| crystal | space group | functional | L* | CIELAB a* | b* value | CIELAB chroma C* |
|---|---|---|---|---|---|---|
| MgRh2Zn2Ga2 | R-3m | DFT (r2SCAN) | 75 | 2 | 2 | 2 |
| ZrZn4 | Fm-3m | DFT (r2SCAN) | 78 | 0.00 | 4 | 4 |
| Pd4PtAg3 | C2/m | DFT (r2SCAN) | 83 | 1 | 5 | 5 |
| SrAu2Ga2Sn | P-3m1 | DFT (r2SCAN) | 89 | 1 | 5 | 5 |
| Zr6MoSb2 | P-62m | DFT (r2SCAN) | 78 | -2 | 4 | 4 |
| Mg4Ir | I4/m | DFT (r2SCAN) | 80 | -3 | 5 | 6 |
| C20H28AuS6 | P-1 | r2SCAN+rVV10 | 40 | 0.00 | -6 | 6 |
| MoFeNi2 | I4/mmm | DFT (r2SCAN) | 82 | 0.00 | -2 | 2 |
| NiAl | Pmmn | DFT (r2SCAN) | 71 | -2 | 1 | 2 |
| LaIr3Ga2 | P6/mmm | DFT (r2SCAN) | 82 | -2 | 5 | 5 |
| Ca2NiRhSn4 | Amm2 | DFT (r2SCAN) | 74 | 1 | 0.00 | 1 |
| Nb2Ni2Al | Cmmm | DFT (r2SCAN) | 80 | 0.00 | 1 | 1 |
| TiIr2Al8 | Immm | DFT (r2SCAN) | 74 | 5 | -2 | 5 |
| Ca2Pd4AgGa3 | P-4m2 | DFT (r2SCAN) | 85 | -1 | 12 | 12 |
| Sc4Rh2PdAu | R-3m | DFT (r2SCAN) | 71 | 13 | 18 | 23 |
| Y6AsP3S2 | C2/m | DFT (r2SCAN) | 56 | 0.00 | -9 | 9 |
| Sc3NbRu4 | I4/mmm | DFT (r2SCAN) | 77 | 0.00 | 1 | 1 |
| Y8Pt3PTe4 | R-3m | r2SCAN+rVV10 | 59 | -4 | -13 | 13 |
| Ni3Si | P63/mmc | DFT (r2SCAN) | 81 | 2 | 3 | 3 |
| Y2Pd3PtIn2 | P3m1 | DFT (r2SCAN) | 73 | 6 | 6 | 9 |
| NpB12 | Fm-3m | DFT (r2SCAN) | 72 | 5 | -1 | 5 |
| La5SbSe4 | I4/mmm | r2SCAN+rVV10 | 54 | -5 | 3 | 6 |
| Nb6NiRu | I4/mmm | DFT (r2SCAN) | 85 | -1 | 6 | 6 |
| BaAg2Zn5 | Immm | DFT (r2SCAN) | 89 | 1 | 3 | 3 |